First-principles data

Within HSE12s, RbMo3S3 (P63/m) is found to have a calculated E_LUMO − E_HOMO of 0.000 eV.
Within HSE06+D3(BJ), a K-on-vanadium substitution (K_V) (9-fold site) in beta-divanadium pentoxide (1/8 substitution) is found to have a calculated E_LUMO − E_HOMO of 0.345 eV, a net spin magnetic moment per cell of 2 μ_B and a maximum local spin moment of 1.007 μ_B.
A neutral Sn vacancy (V_Sn) in rhombohedral InSnI3 (R-3) (30-site supercell) was studied in DD-r²SCANH, where its calculated E_LUMO − E_HOMO equals 1.506 eV.
Within DFT (PBEsol), neutral interstitial Cu (Cu_i) in rhombohedral Cd4Zn3S5Te2 (R3m) (42-site supercell) is found to have a calculated E_LUMO − E_HOMO of 0.000 eV.
Within DD-RSH-CAM, a neutral Br vacancy in Cs2KCrBr6 (Fm-3m) (30-atom cell) is found to have a calculated E_LUMO − E_HOMO of 3.860 eV, a net spin magnetic moment per cell of 10 μ_B and a maximum local spin moment of 3.693 μ_B.
Within SCAN+rVV10, a neutral Cd vacancy (site 4 of 5) in Cd5Zn3Se2Te6 (R3m) (48-atom cell) (remark: doubtful: the moment doesn't fit the electron count, so bands are partly filled on this k-mesh) is found to have a calculated E_LUMO − E_HOMO of 0.000 eV.
A N-on-O substitution (N_O) (site 1 of 3) in rhombohedral zinc metasilicate (ZnSiO3) (R3m) (with 16.7% nitrogen) was studied in r2SCAN meta-GGA, where its calculated E_LUMO − E_HOMO equals 0.498 eV.
Within DFT (PBEsol), a neutral As vacancy (V_As) (site 1 of 2) in trigonal Al3PAsSb (P3m1) (48-site supercell) is found to have a calculated E_LUMO − E_HOMO of 0.000 eV.
Within r2SCAN meta-GGA, Ta2RuSi2 (C2/m) is found to have a calculated E_LUMO − E_HOMO of 0.000 eV.
Within MS2, a Cr-on-Te substitution (Cr_Te) (site 3 of 3) in alpha-diarsenic tritelluride (C2/m) (1/18 substitution) (remark: doubtful: the moment doesn't fit the electron count, so bands are partly filled on this k-mesh) is found to have a calculated E_LUMO − E_HOMO of 0.000 eV.
A Hg-on-Al substitution (Hg_Al) (site 2 of 3) in trigonal Al3B5P5As3 (P3m1) (1/9 substitution) was studied in HSE06 hybrid DFT, where its calculated E_LUMO − E_HOMO equals 0.000 eV.
A N-on-O substitution (N_O) (next to 3 Zr) in monoclinic lead(II) zirconate (PbZrO3) (P2_1/c) (1/24 substitution) was studied in HSE06 hybrid DFT, where its calculated E_LUMO − E_HOMO equals 2.202 eV, its net spin magnetic moment per cell equals 1 μ_B and its maximum local spin moment equals 0.703 μ_B.